DFT results

According to r2SCAN+rVV10, palladium nitrate (001) (space group #14) (terminated by O over O, from the bulk band edges) has an E_vac − E_CBM of 5.2 eV.

According to HSE06, the (110) facet of strontium tin selenide (Sr₄SnSe₅) (space group #79) (terminated by SnSe over SrSe, from the bulk band edges) has an E_vac − E_CBM of 3.0 eV.

At the HSE06 level, the (213̄4) facet of calcium vanadium oxide (CaVO₂) (space group #166) (terminated by CaVO₂ over CaVO₂, from the bulk band edges) shows an E_vac − E_CBM of -0.5 eV.

According to r2SCAN+rVV10, the (110) facet of thallium bismuth chloride (Tl₃BiCl₆) (space group #84) (terminated by a half layer of Tl over Cl, from the bulk band edges) has an E_vac − E_CBM of 3.1 eV.

At the HSE06 level, the (010) facet of silver magnesium nickel fluoride (AgMgNiF₆) (space group #15) (terminated by Mg over 2 F and NiF₂, from the bulk band edges) shows an E_vac − E_CBM of 5.7 eV.

At the HSE06 level, the (311) facet of copper zinc oxide (Cu₂ZnO₄) (space group #227) (terminated by 3 O over O, from the bulk band edges) shows an E_vac − E_CBM of 5.9 eV.

At the HSE06 level, potassium hexabromoselenate (100) (space group #128) (terminated by a half layer of Br over a half layer of Br and K₂SeBr₂, from the bulk band edges) shows an E_vac − E_CBM of 4.6 eV.

According to r2SCAN+rVV10, the (101) surface of Bi3AsTe3 (space group P21/m) (ending in Bi over AsTe3, from the bulk band edges) has an E_vac − E_CBM of 4.5 eV.

At the r2SCAN level, SrAgTeF (102) (space group #129) (terminated by AgF over Te, from the bulk band edges) shows an E_vac − E_CBM of 2.5 eV.

According to r2SCAN+rVV10, Ga₄SbAs₃ (210) (space group #215) (terminated by a half layer of SbAs over Ga, from the bulk band edges) has an E_vac − E_CBM of 4.5 eV.

At the HSE06 level, the (111̄) facet of tantalum sulfide (TaS₄) (space group #15) (terminated by 3 S over S, from the bulk band edges) shows an E_vac − E_CBM of 3.5 eV.

At the HSE06 level, the (010) surface of TlPbI3 (space group Cmcm) (ending in half a plane of Tl over 2 I, from the bulk band edges) shows an E_vac − E_CBM of 3.0 eV.

According to r2SCAN+rVV10, Al₂Si₂O₅(OH)₄ (010) (space group #9) (terminated by SiO (out of AlSiO₂H) over O, O, H, AlOH (out of AlSiO₂H) and SiO₂, from the bulk band edges) has an E_vac − E_CBM of 2.5 eV.

According to r2SCAN+rVV10, defect chalcopyrite cadmium gallium selenide (100) (terminated by Se over Se and CdGa₂, from the bulk band edges) has an E_vac − E_CBM of 4.8 eV.

At the r2SCAN+rVV10 level, rock-salt cesium hydride (111) (terminated by a half layer of H over Cs, from the bulk band edges) shows an E_vac − E_CBM of 1.7 eV.

At the r2SCAN level, the (310) facet of K₃O(NO₂) (space group #108) (terminated by O over a half layer of N, O, K, K and K₂O₂, from the bulk band edges) shows an E_vac − E_CBM of 2.2 eV.